Simulation summary

crystal & space group & method & calculated band gap E$_{g}$ [eV] \\
\hline
Nb4MoSi3C8 & P3m1 & DFT-LDA & 0.00 \\